{"compound": "amorphous Ta2O5", "system": "reaction Ta-O + CH3OH → Ta-OCH3 + H-O of one molecule with one Ta-O bond, at one 2.03 Å bond picked as typical, with the attacked Ta bonded to 6 O, and the leaving O to 3 Ta at angles of 130° and 135° to the bond, before the molecule comes", "method": "r²SCAN+rVV10", "remark": "a learned potential made the glass", "Bader atomic charge Q of the attacked tantalum centre [e]": 3.02, "Bader charge on the leaving O atom [e]": -1.29}